SrZnBr4 (I41/a), (103) surface by r2SCAN => surface energy γ 0.19 J/m2
RuBe4 (021) surface (Cmcm) by r2SCAN => surface energy γ 2.44 J/m2
PbPdF6 (R-3), (01-12) surface by r2SCAN => surface energy γ 0.21 J/m2
Ba4Ce2In2O11 (101) surface (Pm) by r2SCAN => surface energy γ 0.82 J/m2
LuAgTe2 (P3m1), (10-11) surface by r2SCAN => surface energy γ 0.33 J/m2
Ti3C2P (10-12) surface (P63/mmc) by r2SCAN => surface energy γ 2.18 J/m2
Zr3Zn3N (211) surface (Fd-3m) by r2SCAN => surface energy γ 1.89 J/m2
DySnSbO6 (10-11) surface (P312) by r2SCAN => surface energy γ 1.23 J/m2
Cu2CdO4 (103) surface (I41/amd) by r²SCAN+U => surface energy γ 0.94 J/m2
Cu2CdSnTe4 (001) surface (I-42m) by r²SCAN+rVV10 (remark: may be polar) => surface energy γ 0.90 J/m2
DyPaO4 (100) surface (P4/mmm) by r2SCAN => surface energy γ 1.17 J/m2
ZnS (11-20) surface (P6222) by r²SCAN+rVV10 => surface energy γ 0.61 J/m2